First-principles data

amorphous As2Se3, reaction Se-Se + HCl → Se-Cl + H-Se of one molecule with one Se-Se bond, at one 2.35 Å bond picked as typical, with the attacked Se bonded to 1 Se and 1 As, and the leaving Se to 1 Se and 1 As at an angle of 103° to the bond, at the transition state by r2SCAN+rVV10 (remark: a learned potential made the glass; other bonds change too) => partial charge of the attacked selenium from Bader analysis -0.12 e, atoms-in-molecules (AIM) net charge of the leaving selenium -0.10 e, net atomic charge of the molecule's Cl from Bader analysis -0.55 e, AIM charge on the hydrogen atom being transferred -0.02 e